Calculated properties

## Sr2Au4AlGe3 in P-4m2
DFT (r2SCAN) results
nearest-neighbour Au–Ge distance: 2.57 Å
nearest-neighbour Au–Al distance: 2.62 Å
nearest-neighbour Sr–Ge distance: 3.36 Å

## monoclinic KInS2 (potassium indium sulfide) in #15
r²SCAN+rVV10 results
nearest-neighbour In–S distance: 2.45 Å
nearest-neighbour K–S distance: 3.15 Å